According to DFT (r2SCAN), Mo3Mn3C in Fd-3m has a net magnetic moment μ of 0.41 μB/atom.

At the DFT (r2SCAN) level, Ti3CO in C2/c, no. 15 shows a G of 101 GPa and an E-modulus of 257 GPa.